Computed values

1. Ge1 Si11 [C222, no. 21]: PET-OMat-S (machine-learned potential) lowest optical phonon at the zone centre (negative if imaginary) 39.07 cm⁻¹
2. ThCr2Si2-type LaCo2Si2 [I4/mmm, no. 139]: GGA-PBE lowest optical phonon at the zone centre (negative if imaginary) 148.0 cm⁻¹
3. Al4P3As [Pm]: GFN1-xTB (tight binding) lowest optical phonon at the zone centre (negative if imaginary) 68.41 cm⁻¹
4. half-Heusler ScPdSb [F-43m]: r²SCAN lowest optical phonon at the zone centre (negative if imaginary) 167.6 cm⁻¹
5. Ag1 Au1 Cu2 [P4/mmm, no. 123]: PET-OMAD-S (machine-learned potential) lowest optical phonon at the zone centre (negative if imaginary) 101.1 cm⁻¹
6. B1 Ir3 Li3 Ti2 [R3m, no. 160]: PET-OMat-S (machine-learned potential) lowest optical phonon at the zone centre (negative if imaginary) 28.58 cm⁻¹
7. wurtzite GaN [P63mc], +2% biaxial strain in the (0001) plane, other dimensions held: GGA-PBEsol lowest optical phonon at the zone centre (negative if imaginary) 139.7 cm⁻¹
8. MgSiO3 [R32]: WC lowest optical phonon at the zone centre (negative if imaginary) 204.1 cm⁻¹
9. Al2 La1 O6 Y1 [P4/mmm, no. 123]: MACE-MPA-0 (machine-learned potential) lowest optical phonon at the zone centre (negative if imaginary) -62.90 cm⁻¹
10. half-Heusler lithium zinc nitride, +1.6% biaxial strain in (110), no Poisson relaxation: CHGNet 0.3.0 (machine-learned potential) lowest optical phonon at the zone centre (negative if imaginary) 190.3 cm⁻¹
11. Ag6 Al5 O12 Sc1 [P-31m, no. 162]: MACE-MPA-0 (machine-learned potential) lowest optical phonon at the zone centre (negative if imaginary) 62.86 cm⁻¹
12. barium stannate (BaSnO3) [Pm-3m, no. 221], fixed SrSnO3 cell: GGA-PBEsol lowest optical phonon at the zone centre (negative if imaginary) 138.4 cm⁻¹